DFT results

crystal, space group, system, functional, remark, result
orthorhombic Cs2S, "Pnma, no. 62", holes, HSE06 with spin–orbit coupling, -, 300 K Seebeck coefficient when doped to 1e+18 carriers per cubic centimeter 656 uV/K; 300 K Seebeck coefficient when doped to 1e+19 carriers per cubic centimeter 458 uV/K; 300 K Seebeck coefficient when doped to 1e+20 carriers per cubic centimeter 268 uV/K; 300 K Seebeck coefficient when doped to 1e+21 carriers per cubic centimeter 109 uV/K
cubic Mg2HfO4, "Fd-3m, no. 227", electrons, r²SCAN with spin–orbit coupling, -, 300 K Seebeck coefficient when doped to 1e+18 carriers per cubic centimeter -376 uV/K; 300 K Seebeck coefficient when doped to 1e+19 carriers per cubic centimeter -188 uV/K; 300 K Seebeck coefficient when doped to 1e+20 carriers per cubic centimeter -56 uV/K
orthorhombic CaTi2O5, "Pbam, no. 55", holes, r²SCAN with spin–orbit coupling, -, 300 K Seebeck coefficient when doped to 1e+18 carriers per cubic centimeter 760 uV/K; 300 K Seebeck coefficient when doped to 1e+19 carriers per cubic centimeter 562 uV/K; 300 K Seebeck coefficient when doped to 1e+20 carriers per cubic centimeter 366 uV/K; 300 K Seebeck coefficient when doped to 1e+21 carriers per cubic centimeter 180 uV/K
SrSiO3, P-1, holes, HSE06 with spin–orbit coupling, -, 300 K Seebeck coefficient when doped to 1e+18 carriers per cubic centimeter 691 uV/K; 300 K Seebeck coefficient when doped to 1e+19 carriers per cubic centimeter 493 uV/K; 300 K Seebeck coefficient when doped to 1e+20 carriers per cubic centimeter 294 uV/K; 300 K Seebeck coefficient when doped to 1e+21 carriers per cubic centimeter 93 uV/K
monoclinic Sr5CaO6, "C2/m, no. 12", electrons, r²SCAN with spin–orbit coupling, -, 300 K Seebeck coefficient when doped to 1e+18 carriers per cubic centimeter -520 uV/K; 300 K Seebeck coefficient when doped to 1e+19 carriers per cubic centimeter -323 uV/K; 300 K Seebeck coefficient when doped to 1e+20 carriers per cubic centimeter -143 uV/K; 300 K Seebeck coefficient when doped to 1e+21 carriers per cubic centimeter -36 uV/K
monoclinic HgMoO4, "C2/c, no. 15", holes, r²SCAN with spin–orbit coupling, -, 300 K Seebeck coefficient when doped to 1e+18 carriers per cubic centimeter 634 uV/K; 300 K Seebeck coefficient when doped to 1e+19 carriers per cubic centimeter 436 uV/K; 300 K Seebeck coefficient when doped to 1e+20 carriers per cubic centimeter 245 uV/K; 300 K Seebeck coefficient when doped to 1e+21 carriers per cubic centimeter 94 uV/K
trigonal Bi4GeTe7, "P-3m1, no. 164", electrons, r²SCAN with spin–orbit coupling, "The undoped crystal's own electrons and holes change the coefficient by 10 μV/K or more up to 10¹⁹ per cm³ at 300 K, up to 10¹⁹ at 600 K and up to 10²⁰ at 900 K, and the second set's often at heavier doping and lower temperature too. Those values, of which some even have their sign reversed, hang on the gap, and on giving electrons and holes the same relaxation time. r2SCAN can close a real gap. HSE06 gives these bands a gap of 0.01 eV", 300 K Seebeck coefficient when doped to 1e+18 carriers per cubic centimeter -40 uV/K; 300 K Seebeck coefficient when doped to 1e+19 carriers per cubic centimeter -128 uV/K; 300 K Seebeck coefficient when doped to 1e+20 carriers per cubic centimeter -60 uV/K
monoclinic LiLa2SbO6, "P2_1/c, no. 14", electrons, r²SCAN with spin–orbit coupling, -, 300 K Seebeck coefficient when doped to 1e+18 carriers per cubic centimeter -508 uV/K; 300 K Seebeck coefficient when doped to 1e+19 carriers per cubic centimeter -312 uV/K; 300 K Seebeck coefficient when doped to 1e+20 carriers per cubic centimeter -136 uV/K; 300 K Seebeck coefficient when doped to 1e+21 carriers per cubic centimeter -30 uV/K
orthorhombic Sr2CaMoO6, "Pmmn, no. 59", holes, HSE06 with spin–orbit coupling, -, 300 K Seebeck coefficient when doped to 1e+18 carriers per cubic centimeter 640 uV/K; 300 K Seebeck coefficient when doped to 1e+19 carriers per cubic centimeter 442 uV/K; 300 K Seebeck coefficient when doped to 1e+20 carriers per cubic centimeter 252 uV/K; 300 K Seebeck coefficient when doped to 1e+21 carriers per cubic centimeter 95 uV/K
orthorhombic Cu2ZnSiSe2S2, "Fmm2, no. 42", holes, r²SCAN with spin–orbit coupling, -, 300 K Seebeck coefficient when doped to 1e+18 carriers per cubic centimeter 538 uV/K; 300 K Seebeck coefficient when doped to 1e+19 carriers per cubic centimeter 344 uV/K; 300 K Seebeck coefficient when doped to 1e+20 carriers per cubic centimeter 182 uV/K; 300 K Seebeck coefficient when doped to 1e+21 carriers per cubic centimeter 89 uV/K
scheelite-type CaZnF4, -, electrons, r²SCAN with spin–orbit coupling, -, 300 K Seebeck coefficient when doped to 1e+18 carriers per cubic centimeter -422 uV/K; 300 K Seebeck coefficient when doped to 1e+19 carriers per cubic centimeter -230 uV/K; 300 K Seebeck coefficient when doped to 1e+20 carriers per cubic centimeter -78 uV/K
Ba2RhTeO6, R-3m, electrons, r²SCAN with spin–orbit coupling, "The undoped crystal's own electrons and holes change the coefficient by 10 μV/K or more up to 10¹⁸ per cm³ at 600 K and up to 10¹⁹ at 900 K, and the second set's often at heavier doping and lower temperature too. Those values, of which some even have their sign reversed, hang on the gap, and on giving electrons and holes the same relaxation time. r2SCAN usually makes a gap too narrow. HSE06 gives these bands a gap of 1.47 eV", 300 K Seebeck coefficient when doped to 1e+18 carriers per cubic centimeter -676 uV/K; 300 K Seebeck coefficient when doped to 1e+19 carriers per cubic centimeter -478 uV/K; 300 K Seebeck coefficient when doped to 1e+20 carriers per cubic centimeter -283 uV/K; 300 K Seebeck coefficient when doped to 1e+21 carriers per cubic centimeter -99 uV/K